| Crystal | Space group | Case | Theory | Remark | Result |
|---|---|---|---|---|---|
| c-Si | - | Se_Si, neutral, 1e20 defects/cm³ | r2SCAN + T-matrix and Boltzmann transport | this method missed its lab check; rough, as its electronic state depends on the k-points; sensitive to a small gap between the defect's levels | lattice thermal conductivity at 300 K (free paths limited by boundaries to 20 nm) 12.4 W/(m K); lattice thermal conductivity at 300 K (free paths limited by boundaries to 100 nm) 21.5 W/(m K); lattice thermal conductivity at 300 K (free paths limited by boundaries to 1000 nm) 32.2 W/(m K) |
| low-cristobalite SiO2(101) carrying 4.9 single silanol (≡Si–OH) sites per nm² | - | etch step (*O)SiF3 + FNO(g) → *ONO + SiF4(g) (FNO breaking the last Si-O back bond; once the site has reacted with 2 HF), 1.63 nm² cell | HSE06-D3(BJ)//r2SCAN+rVV10 | - | computed gap of the thin slab with its surface states (before the step) 7.73 eV; highest occupied level of the slab (before the step, relative to vacuum) -9.20 eV; lowest unoccupied level of the slab (before the step, relative to vacuum) -1.47 eV; computed gap of the thin slab with its surface states (after the step, with any gaseous product gone) 5.05 eV; highest occupied level of the slab (after the step, with any gaseous product gone, relative to vacuum) -8.84 eV; lowest unoccupied level of the slab (after the step, with any gaseous product gone, relative to vacuum) -3.79 eV |
| rearranged form of bare monoclinic HfO2(001), then modified (O replaced by 2 F: 2.8 per nm²) | - | recoil ejection of HfF2 from the surface, kick along the outward normal to the group HfF2 as a whole with ligands that it shared with its neighbours, which has 4 Hf-O and 2 F-Hf bonds to the surface and whose Hf lies 1.21 Å below the highest atom, 1.06 nm² cell at 0 K, one trajectory after a recoil of 21.6 eV | r2SCAN molecular dynamics | - | angle of its flight from the normal (as the HfF2O comes clear) 34 degrees; kinetic energy of its lateral motion (as the HfF2O comes clear) 1.16 eV; kinetic energy of its rotation and vibration (as the HfF2O comes clear) 1.20 eV; kinetic energy of the slab (as the HfF2O comes clear) 2.11 eV; largest displacement in the slab (as the HfF2O comes clear) 2.07 Å |
| theta-Al2O3 | C2/m | F on O's site next to Ga on Al's site, charge 0, spin 1/2, on the Al site with 4 O at a mean 1.77 Å and the O site with 3 Al at a mean 1.83 Å, about Cs symmetry, nucleus: O with 1 Ga at 1.89 Å and 3 Al at 1.89 to 1.92 Å, 1.89 Å from the atom with the most spin | r2SCAN on HSE06 geometries | this charge is never the stable one; in a test radical the isotropic part was over 25% off the all-electron value | isotropic ¹⁷O hyperfine coupling a -132 MHz; axial ¹⁷O hyperfine coupling b (A∥ = a + 2b) -14.7 MHz |
| beta-Ga2O3 | C2/m | C on O's site next to Zn on Ga's site, charge 0, spin 1/2, on the Ga site with 4 O at a mean 1.84 Å and the O site with 3 Ga at a mean 1.87 Å, about C1 symmetry, nucleus: Zn with 3 O at 1.88 to 1.95 Å and 1 C at 2.15 Å, part of the defect, 2.15 Å from the atom with the most spin | HSE06 hybrid DFT | - | quadrupole coupling eQVzz/h of ⁶⁷Zn 31.0 MHz; field-gradient asymmetry η 0.44; net spin on the atom (in its Voronoi cell) 0.105 electrons; net s spin on the atom (in its PAW sphere) 0.019 electrons; net p spin on the atom (in its PAW sphere) 0.047 electrons; net d spin on the atom (in its PAW sphere) 0.026 electrons |
| CH2CH2OH on Ru(0001) precovered with C8H12 (1,5-cyclooctadiene) at 1.3 per nm² | - | 1.59 nm² cell, cod: 1,5-cyclooctadiene | optB88-vdW//rev-vdW-DF2 | the same calculation in rev-vdW-DF2 missed its lab check on clean surfaces | formation energy (against CH4(g), H2O(g) and H2(g)) 1.42 eV |